Simulation summary

## C3H5N9 in P-1, +1.5% biaxial strain in the (001) plane
rVV10 results
CBM effective mass: 2.43 m_e

## CsNa2As in Fm-3m
RPA@r²SCAN results
remark: doubtful: it includes the strain energy of another functional's geometry
formation energy per atom: -0.44 eV per atom

## Au₂CdSiS₄ in Pmn2₁
PBEsol results
formation energy per atom: -0.34 eV per atom

## Bi₂SbS₂ in C2/m, +4.5% biaxial strain in the (001) plane, other dimensions held
PBEsol results
strain energy Es: 20.36 meV per atom
average of the two in-plane principal stresses (tension taken as positive): 2.583 GPa